rev-vdW-DF2//r2SCAN+rVV10 predicts that the reaction Si4H10(g) → Si2H5* + Si2H5* (dissociative adsorption; the two halves go to facing atoms of two dimer rows) at whichever two nearby dimer atoms give the lowest path (bare Si and bare Si) on bare Si(001)-2×1 surface (2.36 nm² supercell) (remark: not checked against measurements) has an adsorption energy before reaction (negative if bound) of -0.93 eV and an energy of reaction from isolated reactants to product, at the best site identified of -2.75 eV.